Simulation summary

r2SCAN-D4//ωB97X-D3(BJ) gives the vapor-phase conversion of MoF<sub>6</sub> and BH<sub>3</sub> into MoHF<sub>5</sub> and BH<sub>2</sub>F by exchange of ligands (remark: not checked against measurements) a 298 K reaction enthalpy of -10.4 kJ mol⁻¹.
r2SCAN-D4//PBE0-D3(BJ) predicts that the gas-phase reaction AlH(N(CH3)2)2 → AlH(N(CH3)2) + N(CH3)2 (remark: not checked against measurements) has a ΔH_298K of reaction of 350.2 kJ mol⁻¹.
ωB97M-V//ωB97X-D3(BJ) predicts that the oxidative-addition pathway from Ir(acac)(CO) + H<sub>2</sub> to IrH<sub>2</sub>(acac)(CO) in the gas phase (acac: acetylacetonate) (remark: this method missed its lab check on transition metals' reaction enthalpies) has a 298 K reaction enthalpy of -193.2 kJ mol⁻¹, a ΔG<sub>rxn</sub> (100 °C, 1 bar) of -149.7 kJ mol⁻¹, a ΔG<sub>rxn</sub> (200 °C, 1 bar) of -137.7 kJ mol⁻¹, a ΔG<sub>rxn</sub> (300 °C, 1 bar) of -125.6 kJ mol⁻¹ and a ΔG<sub>rxn</sub> (400 °C, 1 bar) of -113.4 kJ mol⁻¹.
r2SCAN-D4//PBE0-D3(BJ) gives the gas-phase reaction TaMe5 + H2O → TaMe4(OH) + CH4 (remark: not checked against measurements) a ΔH_298K for the reaction of -176.5 kJ mol⁻¹.
PW6B95-D3(BJ)//ωB97X-D3(BJ) gives the vapor-phase conversion of WOCl<sub>4</sub> and SiH(CH<sub>3</sub>)<sub>3</sub> into WH(O)Cl<sub>3</sub> and SiCl(CH<sub>3</sub>)<sub>3</sub> by exchange of ligands (remark: not checked against measurements) a 298 K reaction enthalpy of -33.3 kJ mol⁻¹.
PBE0-D3(BJ) gives the gas-phase reaction AlH2(OiPr) → AlH + iPrOH (remark: not checked against measurements) a ΔH_298K for the reaction of 250.6 kJ mol⁻¹ and an entropy of reaction at 298 K and 1 bar of 141 J/(mol K).
PBE0-D3(BJ)//ωB97X-D3(BJ) gives the gas-phase oxidative addition Ir(EtCp) + H2O → IrH(EtCp)(OH) (remark: the same calculation in ωB97M-V missed its lab check on transition metals' reaction enthalpies; strong spin-orbit coupling is left out) a 298 K reaction enthalpy of -271.5 kJ mol⁻¹.
ωB97M-V//ωB97X-D3(BJ) predicts that the gas-phase reaction NH3 + Si(O)(OSiH3)2 → Si(OH)(NH2)(OSiH3)2 (second reactant: a molecular model of a silanone, which is an Si=O; surface modeled: silica) (remark: not checked against measurements) has a 298 K reaction enthalpy of -256.4 kJ mol⁻¹, a ΔG<sub>rxn</sub> (100 °C, 1 bar) of -204.0 kJ mol⁻¹, a ΔG<sub>rxn</sub> (200 °C, 1 bar) of -190.3 kJ mol⁻¹, a ΔG<sub>rxn</sub> (300 °C, 1 bar) of -177.0 kJ mol⁻¹ and a ΔG<sub>rxn</sub> (400 °C, 1 bar) of -164.0 kJ mol⁻¹.
PBE0-D3(BJ) gives the gas-phase reaction AsH2(OiPr) → AsH + iPrOH (remark: not checked against measurements) a ΔH_298K for the reaction of 130.8 kJ mol⁻¹ and an entropy of reaction at 298 K and 1 bar of 153 J/(mol K).
CCSD(T)//PBE0-D3(BJ) gives the gas-phase reaction Zn(N(CH3)2)(C2H5) → Zn(C2H5) + N(CH3)2 (remark: not checked against measurements) a ΔH_298K of reaction of 304.0 kJ mol⁻¹.
PBE0-D3(BJ)//ωB97X-D3(BJ) predicts that the oxidative addition Ni(PF<sub>3</sub>)<sub>3</sub>(g) + H<sub>2</sub>O(g) → NiH(OH)(PF<sub>3</sub>)<sub>3</sub>(g) (remark: the same calculation in ωB97M-V missed its lab check on transition metals' reaction enthalpies; a species has a lower, rearranged form) has a 298 K reaction enthalpy of 76.6 kJ mol⁻¹.
r2SCAN-D4//PBE0-D3(BJ) gives the gas-phase reaction SiCl3CH3 → CH3 + SiCl3 (remark: not checked against measurements) a ΔH_298K of reaction of 361.5 kJ mol⁻¹.